First-principles data

Calculations on KNaO6 [#2] with DFT-r2SCAN yield an electron effective mass of 4.70 mₑ. Calculations on GdK2O8RbV2 [#164] with DFT-r2SCAN yield an electron effective mass of 1.60 mₑ. With r2SCAN+rVV10, we obtain for As3In5S3 [#25] an electron effective mass of 0.11 mₑ. Calculations on TlDyP2Se6 [P21] with r2SCAN+rVV10 yield an electron effective mass of 1.40 mₑ. Calculations on magnesium manganese oxide (Mg2MnO4) [#65] with r2SCAN+U yield an electron effective mass of 1.90 mₑ. Calculations on C4H12N2S2Zn [C2/c] with r2SCAN+rVV10 yield an electron effective mass of 1.60 mₑ. Calculations on francium bismuth fluoride (FrBi2F7) [#65] with DFT-r2SCAN yield an electron effective mass of 0.64 mₑ. Calculations on K3Nd(C2O4)3·3H2O [P-1] with r2SCAN+rVV10 yield an electron effective mass of 42.00 mₑ. Calculations on AsCa6Sb3 [#14] with r2SCAN+rVV10 yield an electron effective mass of 0.97 mₑ. With r2SCAN+rVV10, we obtain for rubidium holmium hafnium sulfide (Rb3Ho3HfS8) [#166] an electron effective mass of 0.63 mₑ. With r2SCAN+rVV10, we obtain for Rb2HfBrCl5 [I4mm] an electron effective mass of 1.80 mₑ. With r2SCAN+rVV10, we obtain for As2Rb2SSe3 [#1] an electron effective mass of 0.94 mₑ. With DFT-r2SCAN, we obtain for CFN2Y [#63] an electron effective mass of 0.60 mₑ. Calculations on Rb3GaO3 [C2/m] with DFT-r2SCAN yield an electron effective mass of 0.40 mₑ. Calculations on CsNa2TiCl6 [P1] with r2SCAN+U+rVV10 yield an electron effective mass of 13.00 mₑ. Calculations on Cs3SbSe3 [#198] with r2SCAN+rVV10 yield an electron effective mass of 8.90 mₑ.